formula & symmetry & system & method & remark & result \\
\hline
Li2Al2SiS6 & Cc & - & HSE06 & - & E_form -1.22 eV atom⁻¹ \\
Ra2SH2 & I4/mmm & - & HSE06 & - & volume per atom 25.0 A^3/atom \\
KNbN2 (potassium niobium nitride) & Fd-3m & - & PET-MAD-S 1.6+D3(BJ) (machine-learned potential) & - & polycrystalline longitudinal sound velocity 6.547 km/s; transverse wave speed cT in a polycrystalline solid 2.911 km/s; Debye temperature derived from elastic moduli 351.8 K \\
K2ScH5 (potassium scandium hydride) & P4/mmm & - & DSH & - & calculated Eg (direct) 5.748 eV \\
SrAg2S2 (strontium silver sulfide) & P-3m1 & - & PET-OMAD-S (machine-learned potential) & - & c44 22.17 GPa; Poisson's ratio (Hill) 0.328; polycrystalline longitudinal sound velocity 4.089 km/s; transverse wave speed cT in a polycrystalline solid 2.070 km/s; Debye temperature derived from elastic moduli 249.4 K \\
HfWO5 (hafnium tungsten oxide) & C2/m & Cm order with 71% unlike pairs & LAK & doubtful: it includes the strain energy of another functional's geometry & E_form -2.99 eV atom⁻¹ \\
Ca3In2Ge4 (calcium indium germanide) & C2/m & - & PET-OMAD-S (machine-learned potential) & - & lowest zone-centre optic mode frequency (negative when imaginary) 62.79 cm^-1 \\
Ge5S2SeTe2 & R-3m & - & r2SCAN & - & calculated Eg (direct) 0.267 eV \\
Hf4B2GeZn & P-6m2 & - & r2SCAN+SOC & - & E_form -0.46 eV atom⁻¹ \\
Sn2Si4GeC & Pm & at 4.5 GPa & r2SCAN & - & cell parameter a 6.616 Å; unit cell dimension b 3.835 Å; cell parameter along the c axis 6.689 Å; density 4.533 g/cm^3; average nearest-neighbour interatomic distance 2.176 Å; shortest bond length from Si to its first coordination sphere 1.915 Å \\
ScSi2 & Cmcm & - & sX-LDA & - & N(E) within ~0.2 eV of EF 0.342 states/eV per atom \\
Pb3HgSSe3 & Pm & on the lattice of Cd3HgSSe3 & PBEsol & doubtful: the gap is so narrow that the bands may be crossed or inverted & calculated VBM–CBM gap 0.09 eV \\
Mg4IrAuIn2 intermetallic & P-6m2 & - & mBEEF & - & N(E) within ~0.2 eV of EF 0.349 states/eV per atom \\
Sr2C3 & Pnnm & - & HSE06 & - & density 3.465 g/cm^3; average nearest-neighbour interatomic distance 1.861 Å; cell parameter a 5.802 Å; unit cell dimension b 7.305 Å; cell parameter along the c axis 4.778 Å; average Sr-site bond length (5 nearest neighbors) 2.715 Å \\
Ge2Si3C2 & R3m & - & PBEsol & - & E_form 0.39 eV atom⁻¹ \\
TiVSn2S8 (titanium vanadium tin sulfide) & P-3m1 & -3.6% biaxial strain in the (0001) plane & LDA (VWN) & - & N(E) within ~0.4 eV of EF 0.309 states/eV per atom; spin polarisation of the electronic states near the Fermi level 35.21 %; maximum site-projected spin moment 0.952 Bohr magnetons \\